DFT results

| crystal | space group | case | functional | remark | E_strained − E_unstrained [meV per atom] |
|---|---|---|---|---|---|
| PtFe | #166 | biaxially strained by -2% in the (0001) plane | r²SCAN | not the ground state; doubtful: it includes the strain energy of another functional's geometry | 46.78 |